Compound & System & Theory & Remark & Result \\
\hline
shorted metal-ferroelectric-metal structure of Pca2_1 HfO$_2$(001) with Ti-terminated TiN(111) as top and bottom electrodes & 8 cation planes thick, rock-salt TiN strained to fit the film, abrupt single-domain model, polarization counted from cubic fluorite, with 1 O removed for each outermost cation at its top interface & LDA on r2SCAN+rVV10 geometries & not checked against measurements; electrons in the film probably pin an interface's barrier & difference in electron barrier height averaged over both contacts (upward minus downward polarisation) -0.50 eV \\
short-circuited Rh/o-Hf$_{0.5}$Zr$_{0.5}$O$_2$/Rh heterostructure (polar Pca2_1 phase, all layers (111)-oriented) & 6 cation planes thick, ordered alloy, fcc Rh strained to fit the film, abrupt single-domain model, polarization counted from cubic fluorite, with 1 O added for each outermost cation at its top interface & RPBE on r2SCAN+rVV10 geometries & not checked against measurements & difference in electron barrier height averaged over both contacts (upward minus downward polarisation) 0.09 eV; energy per unit area for upward polarization relative to downward -0.62 J/m² \\
short-circuited TiN(111)/wz-Al$_{0.67}$Sc$_{0.33}$N(0001)/TiN(111) heterostructure with each electrode terminated by its Ti plane & 8 cation planes thick, ordered alloy with zigzag chains of the rarer cation, rock-salt TiN strained to fit the film, abrupt single-domain model, with 1/3 N removed and 1/3 O added for each outermost cation at its top interface & LDA on r2SCAN+rVV10 geometries & not checked against measurements; the electrode is strained by up to 5.6%; a band edge may be pinned at the Fermi level & difference in electron barrier height averaged over both contacts (upward minus downward polarisation) -0.32 eV \\
short-circuited W(110)/Pca2_1-HfO$_2$(001)/W(110) heterostructure & 8 cation planes thick, bcc W strained to fit the film, abrupt single-domain model, polarization counted from cubic fluorite, with 1/2 O removed and 1/2 N added for each outermost cation at its top interface & LDA on r2SCAN+rVV10 geometries & not checked against measurements & difference in electron barrier height averaged over both contacts (upward minus downward polarisation) -0.46 eV; energy per unit area for upward polarization relative to downward 0.04 J/m² \\